Crystal	Case	Theory	Remark	Harmonic free energy of adsorption at 10 Pa and 200 °C [eV]	Harmonic free energy of adsorption at 10 Pa and 300 °C [eV]	Harmonic free energy of adsorption at 10 Pa and 400 °C [eV]
Al(N(CH3)2)2(Me-amd) adsorbed on Al/Cu-terminated η2-CuAl(001) (axes b < c < a)	Me-amd: N,N'-dimethylacetamidinate	rev-vdW-DF2	this method missed its lab check on binding energies	-1.14	-0.76	-0.38
Ti(N(CH3)2)4 adsorbed on Si/Ti-terminated Ti5Si3(0001)	-	r2SCAN+rVV10//rev-vdW-DF2	the same calculation in rev-vdW-DF2 missed its lab check on binding energies; run without spin, with rev-vdW-DF2's change with spin added	-1.66	-1.27	-0.90